Simulation summary

nitrided SiO₂/4H-SiC(112̄0), Si atom (bonded to 1 H at 1.49 Å and 4 O at 1.67 to 1.75 Å; bonded to the added H; 3.5 Å into the amorphous SiO2 from the interface) at interstitial H (charge -1; 3.5 Å into the amorphous SiO2 from the interface) in a stack; HSE06 ΔSCF (remark: atoms' shifts narrowly missed their lab check; one small model of the interface; the frozen core made Si's shifts 12% too large in test molecules); Si 2p core-level shift relative to the same atom in the defect-free structure: -2.29 eV